First-principles data

We ran B2GP-PLYP-D3(BJ)//ωB97X-D3(BJ) on the formation of the weakly bound complex GeH2⁺ plus free GeH3 and 2 outgoing electrons by electron impact on gas-phase GeH2(GeH3) (remark: not checked against measurements) and found that its 0 K thermochemical limit for the reaction is 10.75 eV.
When the gas-phase dissociative ionization e⁻ + SiH(OMe)3 → Si(OMe)3⁺ + H + 2 e⁻ is calculated with ωB97M-V//ωB97X-D3(BJ) (remark: not checked against measurements), the 0 K thermochemical limit for the reaction is 10.12 eV.
We ran PBE0-D3(BJ)//ωB97X-D3(BJ) on I atom elimination from NH2I upon gas-phase electron capture to leave the NH2⁻ anion (remark: not checked against measurements) and found that its 0 K thermochemical limit for the reaction is 1.26 eV.
When the gas-phase dissociative ionization e⁻ + SiMe(OMe)3 → SiMe(OMe)2⁺ + OCH3 + 2 e⁻ is calculated with CCSD(T)//ωB97X-D3(BJ) (remark: not checked against measurements), the 0 K thermochemical limit for the reaction is 11.26 eV.
We ran B2GP-PLYP-D3(BJ)//ωB97X-D3(BJ) on the gas-phase dissociative electron attachment e⁻ + Hdmamp → CH2NMe2 + (CH3)2COH⁻ (parent molecule: 1-dimethylamino-2-methyl-2-propanol) (remark: not checked against measurements) and found that its 0 K thermochemical limit for the reaction is 3.23 eV.
When the gas-phase dissociative ionization e⁻ + Mo(NtBu)2Br2 → Mo(NtBu)2Br + Br⁺ + 2 e⁻ is calculated with PBE0-D3(BJ)//ωB97X-D3(BJ) (remark: not checked against measurements), the 0 K thermochemical limit for the reaction is 15.40 eV.
We ran B2GP-PLYP-D3(BJ)//ωB97X-D3(BJ) on the gas-phase ion-pair formation e⁻ + CoCl(tmeda) → CoCl⁻ + tmeda⁺ + e⁻ (tmeda: tetramethylethylenediamine) (remark: not checked against measurements) and found that its 0 K thermochemical limit for the reaction is 8.26 eV.
We ran CCSD(T)//ωB97X-D3(BJ) on I atom elimination from SnBrI upon gas-phase electron capture to leave the SnBr⁻ anion (remark: not checked against measurements) and found that its 0 K thermochemical limit for the reaction is 1.18 eV.
We ran B2GP-PLYP-D3(BJ)//ωB97X-D3(BJ) on the gas-phase dissociative ionization e⁻ + TiCl2(NEt2) → TiCl(NEt2)⁺ + Cl + 2 e⁻ (remark: not checked against measurements) and found that its 0 K thermochemical limit for the reaction is 11.06 eV.
We ran B2GP-PLYP-D3(BJ)//ωB97X-D3(BJ) on the gas-phase dissociative ionization e⁻ + Hdmpd → (CH3)2CCHC(CH2)2 + H⁺ + 2 e⁻ (parent molecule: 2,4-dimethyl-1,3-pentadiene) (remark: this method's mean absolute error is over its lab check's limit) and found that its 0 K thermochemical limit for the reaction is 17.31 eV.
When the gas-phase dissociative electron attachment e⁻ + Mo(MeCp)(CO)2 → Mo(CO)2 + MeCp⁻ is calculated with r²SCAN-D4//ωB97X-D3(BJ) (remark: not checked against measurements; a ground state's spin is unsure), the 0 K thermochemical limit for the reaction is 2.66 eV.
We ran ωB97M-V//ωB97X-D3(BJ) on the gas-phase ion-pair formation e⁻ + Si(nPr)Cl → Si(nPr)⁺ + Cl⁻ + e⁻ (remark: not checked against measurements) and found that its 0 K thermochemical limit for the reaction is 7.48 eV.